Calculated properties

At the rVV10 level, a neutral Te-on-Ga antisite defect (TeGa) (site 4 of 4) in ordered GaTe₀.₂₅S₀.₇₅ (P3m1) (32-atom cell, μi = μi(pure element)) shows a formation energy E_f of 3.23 eV. At the r2SCAN+SOC level, a neutral C vacancy in Ta4CN (C2/m) (36-atom cell, from the pure elements) (remark: doubtful: it includes the strain energy of another functional's geometry) shows a formation energy E_f of 2.48 eV. At the r2SCAN level, the neutral N vacancy (VN) (site 4 of 5) in Sc₂GaAl₂N₅ (R3m) (40-atom cell, μi = μi(pure element)) shows a formation energy E_f of 4.51 eV. According to HSE06, a neutral Au-on-Rb antisite in RbK3Au2P2 (Pm) (32-atom cell, from the pure elements) (remark: doubtful: it includes the strain energy of another functional's geometry) has a formation energy E_f of 0.44 eV. At the r2SCAN level, the neutral Hf vacancy (VHf) (site 1 of 3) in Hf₃NbMo₂N₆ (R3) (48-atom cell, μi = μi(pure element)) shows a formation energy E_f of 3.91 eV. At the r2SCAN+D3(BJ) level, the neutral S vacancy (VS) (site 2 of 8) in WTiMo₂S₈ (P3m1) (36-atom cell, μi = μi(pure element)) shows a formation energy E_f of 3.43 eV. According to HSE06, a neutral Sn vacancy in Na2MnSnSe4 (I-4) (32-atom cell, from the pure elements) (remark: doubtful: it includes the strain energy of another functional's geometry) has a formation energy E_f of 5.74 eV. At the PBEsol level, the neutral S vacancy (VS) (next to 2 Cd and 2 Zn) in CdZn₃STe₃ (Pm) (32-atom cell, μi = μi(pure element)) shows a formation energy E_f of 3.10 eV. According to SevenNet-l3i5 (machine-learned potential), the neutral O vacancy (VO) in uranium oxide telluride (P4/nmm) (24-atom cell, μi = μi(pure element)) has a formation energy E_f of 5.23 eV. At the WC level, a neutral Al-on-Na antisite defect (AlNa) in a sheet of NaAlP₂Se₆ (40-atom cell, μi = μi(pure element)) (remark: doubtful: it includes the strain energy of another functional's geometry) shows a formation energy E_f of 2.32 eV. According to HSE06, a neutral Sn-on-Ti antisite defect (Sn_Ti) in TiV₂Sn (P4₂/mmc) (32-atom cell, μi = μi(pure element)) (remark: doubtful: it includes the strain energy of another functional's geometry) has a formation energy E_f of 0.61 eV. At the r2SCAN+SOC level, a neutral Zr-on-Ga antisite defect (ZrGa) in Zr₄GaC₂ (Cmcm) (42-atom cell, μi = μi(pure element)) (remark: doubtful: it includes the strain energy of another functional's geometry) shows a formation energy E_f of 3.42 eV. At the PET-MAD-S 1.6 (machine-learned potential) level, the neutral Ta vacancy (Vac_Ta) in Ta₂WVS₈ (Imm2) (24-atom cell, μi = μi(pure element)) (remark: doubtful: it includes the strain energy of another functional's geometry) shows a formation energy E_f of 5.62 eV. At the PBEsol level, a neutral Al-on-Pd antisite defect (AlPd) in BaPd₂Al₉ (P6/mmm) (24-atom cell, μi = μi(pure element)) shows a formation energy E_f of 3.33 eV. At the HSE06 level, the neutral O vacancy (VO) (3-fold site) in MnHfAs₂O₈ (I-4m2) (36-atom cell, μi = μi(pure element)) (remark: not the ground state; doubtful: it includes the strain energy of another functional's geometry) shows a formation energy E_f of 2.27 eV. At the AM05 level, the neutral Se vacancy (VSe) (site 7 of 7) in Pb₇Bi₄Se₁₃ (P-1) (48-atom cell, μi = μi(pure element)) (remark: doubtful: it includes the strain energy of another functional's geometry) shows a formation energy E_f of 1.89 eV.